{"compound": "a-HfO2 slab with 6.7 surface OH per nm²", "system": "reaction O-[C3H9Si]* + GaMe3 → O-GaMe2* + [C3H9Si]Me (GaMe3 = trimethylgallium) at a full inhibitor layer of (dimethylamino)trimethylsilane (bound by SiMe3(NMe2) + H* → SiC3H9* + C2H7N; 2.5 per nm²), 1.19 nm² cell, gas at 10 Pa", "method": "transition-state theory on rev-vdW-DF2//r2SCAN+rVV10", "remark": "not checked against measurements; one patch of a glass that a learned potential made; with estimated vibrations", "log₁₀ of the net reaction rate per surface site (s⁻¹) at 150 °C, side reactions ignored": -26.2, "log₁₀ of the net reaction rate per surface site (s⁻¹) at 250 °C, side reactions ignored": -21.9, "log₁₀ of the net reaction rate per surface site (s⁻¹) at 350 °C, side reactions ignored": -18.9}